Computed values

r2SCAN+rVV10 run on Tl4Bi3MnS8 (R-3m, No. 166) finished: magnetic moment on the manganese atom = 4.27 μB
r²SCAN run on Tl2CuPdCl6 (I4/mmm) finished: magnetic moment on the copper atom = -0.04 μB, magnetic moment on the palladium atom = 0.41 μB
r²SCAN run on Pd2PtAu (P4/mmm, No. 123) finished: magnetic moment on the palladium atom = 0.29 μB, magnetic moment on the platinum atom = 0.39 μB
r²SCAN run on Ba2Sr6RhAu (Fm-3m, No. 225) finished: magnetic moment on the barium atom = 0.10 μB, magnetic moment on the rhodium atom = 0.09 μB
r2SCAN+U+rVV10 run on Cr3SeI6Br (P3m1, No. 156) finished: magnetic moment on the chromium atom = 3.11 μB, magnetic moment on the selenium atom = -0.28 μB, magnetic moment on the bromine atom = -0.05 μB
r²SCAN run on Ni2PtCu (I4/mmm, No. 139) finished: magnetic moment on the nickel atom = 0.77 μB, magnetic moment on the platinum atom = 0.30 μB
r²SCAN run on CoPdPt (C2/m, No. 12) finished: magnetic moment on the cobalt atom = 2.24 μB, magnetic moment on the palladium atom = 0.30 μB, magnetic moment on the platinum atom = 0.41 μB
r2SCAN+rVV10 run on Cs3Ca2CuCl9 (C2/m, No. 12) finished: magnetic moment on the copper atom = 0.63 μB